DFT results

vacancy-compensated Tb-doped Pca2₁ HfO2, Tb on 18.8% of cation sites and vacancies on 4.69% of O sites, unstressed, disorder represented by a single Hf26Tb6O61 quasirandom cell | r²SCAN (remark: the polar phase is strongly distorted) | mean strain-clamped static permittivity, electronic plus ionic 24.6 | long-axis (a) static dielectric constant, strain-clamped 22.0 | static relative permittivity ε_r along the b axis at constant strain 24.8 | ε_c at fixed strain (static, polar axis) 26.9